Simulation summary

ordered MgTe0.25S0.75 (space group No. 221) | DFT (r2SCAN) | volume: 20.0 Å³/atom
BGeTa4(001) (space group No. 125) | DFT (r2SCAN) (remark: on (001), with the saddle 0.67 eV below the gas) | barrier to splitting gaseous H2O in r2SCAN: 0.00 eV
Ir2TaZn(110) (space group No. 139) | DFT (r2SCAN) | surface energy: 2.81 J/m2
Ba3P2 (space group I-42d) | the study of doping limits (r2SCAN, against HSE06's band edges) | n-type doping limit below the conduction-band bottom: -0.37 eV | p-type doping limit above the valence-band top: 0.36 eV
GeHf2 (space group No. 140) | DFT (r2SCAN) | elongation of the equilibrium shape: 1 | flatness of the equilibrium shape: 1.06 | mean surface energy of the equilibrium shape: 2.115 J/m² | formation energy of a 5 nm particle: -0.412 eV per atom | sphericity of the equilibrium shape: 0.96
Bi2OSe2 (space group P4/nmm) | r2SCAN+D4, harmonic | lowest optical phonon at Γ (negative if imaginary) by r2SCAN: 14 cm⁻¹ | highest phonon at Γ without the LO shift by r2SCAN: 439 cm⁻¹ | lowest phonon among the waves that double the cell (negative if imaginary) by r2SCAN: 8 cm⁻¹ | most imaginary phonon (negative, or 0 if there is none) by r2SCAN: 0 cm⁻¹ | top of the phonon spectrum by r2SCAN: 480 cm⁻¹ | mean phonon frequency by r2SCAN: 145 cm⁻¹
BaO8P2Si (space group No. 12) | DD-r2SCANH with spin-orbit coupling | calculated band gap: 9.62 eV
La3Pd4P4 (space group Immm) | RPBE (remark: −0.43 eV on another face) | adsorption energy of H by RPBE: -0.642 eV
La5SrTe8 (space group No. 82) | r2SCAN+rVV10 (remark: 69% if the elements aren't told apart) | share of the equilibrium shape on its main form of face: 30 %
AgIr7N16 (space group P1) | DFT (r2SCAN) | shear modulus: 166 GPa | Young's modulus: 423 GPa
CaMo2O4 (space group I-4m2), (100) surface | DFT (r2SCAN) | semilocal electron affinity: 4.79 eV | semilocal ionisation energy: 5.44 eV
Li2O6TeZr(01-15) (space group No. 146) | DFT (r2SCAN) | surface energy: 1.42 J/m2
BiAs (space group R3m) | r2SCAN+D4 | energy of formation: -0.04 eV/atom
FeO6SbZr (space group No. 149) | hybrid DFT (HSE06) | net moment: 0.00 μB/atom
SnTi6Zn(312) (space group No. 200) | DFT (r2SCAN) | surface energy: 1.87 J/m2
Na4AgCl5 (space group Immm) | an optimally tuned hybrid with spin-orbit coupling | calculated band gap: 6.19 eV